Calculated properties

compound	case	theory	remark	result
amorphous SiO2 with 4.1 OH per nm²	band of the twist of CH2 bonded to C and N (2 modes per cell) at the reacting site after the step O-H* + O-Hf(NEtMe)3* → (O)2Hf(NEtMe)2* + HNEtMe (earlier: Hf(NEtMe)4 binds at O-H and loses NEtMe as HNEtMe), 1.5 nm² cell	r2SCAN+rVV10	not checked against measurements; one small patch, and a learned potential made the glass; the product may have lower forms	infrared intensity per cell for polarization perpendicular to the surface 5.7 km/mol
otherwise hydrogen-terminated Si(110) surface	band of the antisymmetric Si-H stretch of SiH3 bonded to Ge (one mode per cell) at the reacting site after the step SiH4(g) → SiH3* + H* (at two bonded surface atoms (bare Ge and bare Ge)), 1.3 nm² cell	DFT (PBEsol)	not checked against measurements; the product may have lower forms; rough, from few k-points	infrared band strength per cell, summed over the two in-plane axes 160 km/mol
Ge(001)-2×1 surface without adsorbates	band of the bend of GeH bonded to three Ge (2 modes per cell) at the reacting site after the step Si2H6(g) → Si2H5* + H* (at neighbouring atoms of two dimers in one row (bare Ge and bare Ge)), 2.6 nm² cell	DFT (PBEsol)	not checked against measurements; the product may have lower forms; rough, from few k-points	infrared band strength per cell, summed over the two in-plane axes 830 km/mol